Ir2MoSi2Zr (Pmc2_1), P = 8 GPa
functional: DFT-PBEsol
N(E) within ~0.4 eV of E_F: 0.478 states/eV per atom

Lu2S4Zn (Fd-3m)
functional: MACE-MPA-0 (machine-learned potential)
wavenumber of the lowest-lying optical phonon at the Brillouin zone centre (negative if imaginary): 48.02 cm^-1

Na3NbO8 (I-42m)
functional: DFT-PBEsol
wavenumber of the lowest-lying optical phonon at the Brillouin zone centre (negative if imaginary): -58.48 cm^-1
mean high-frequency relative permittivity: 2.908
n_∞ (orientational average): 1.705
linear birefringence (e-ray index minus o-ray index): 0.048

ordered GaP0.25As0.75 (I-42m), -3% (001) biaxial strain
functional: GFN1-xTB (tight binding)
strain energy E_s: 12.84 meV atom⁻¹
mean in-plane stress (negative in compression): -3.029 GPa

CdMgTe4Zn2 (Cm)
functional: DFT (LDA)
m_e*: 0.08 mₑ

ordered Sn0.25Ge0.75 (P6_3mc), +1.5% uniaxial deformation along [0001]
functional: DFT-r2SCAN
cell length a: 4.162 Å
lattice parameter c: 13.90 Å
ρ: 5.359 g/cm3
average nearest-neighbor distance ⟨d_NN⟩: 2.518 Å
d_min(Ge–first shell): 2.470 Å
longest Ge bond length in the first coordination shell: 2.694 Å

HfO2 (Pca21), -2% biaxial strain in the (001) plane
functional: DFT-PBE
m_e*: 2.16 mₑ

ordered Al0.2Sc0.8N (I4/m)
functional: DFT-PBEsol
theoretical E_g (direct): 1.071 eV

NbP (I41md), at 7.5 GPa
functional: optB88-vdW
volume: 15.6 A^3/atom

Al2PtTa (Pmc2_1), +2% uniaxial deformation along [001]
functional: DFT-PBEsol
N(E) within ~0.2 eV of E_F: 0.499 states/eV per atom
strain energy E_s: 2.534 meV atom⁻¹
uniaxial stress σ (positive in tension): 2.619 GPa

RbHg4As3 (P4/mmm)
functional: DFT-PBE
formation energy: -0.01 eV per atom

ordered Sn0.5Si0.5C (P6_3mc), -2.4% (0001) biaxial strain
functional: DFT-PBE
cell length a: 3.261 Å
lattice parameter c: 11.12 Å
ρ: 5.538 g/cm3
average nearest-neighbor distance ⟨d_NN⟩: 1.945 Å
d_min(Si–first shell): 1.859 Å
longest Si bond length in the first coordination shell: 1.973 Å